First-principles data

Within r2SCAN+rVV10, MgCp2 adsorbed on Si(111), with one H on each top Si atom (coverage 0.87 per nm², intact) is found to have a smallest interatomic distance between non-bonded adsorbate Mg and surface H atoms of 3.25 Å.